Computed values

r²SCAN run on Ta3Ru4Zn in Pmmm, #47 finished: magnetisation μ0M = 0.014 T, P(EF) = 7 %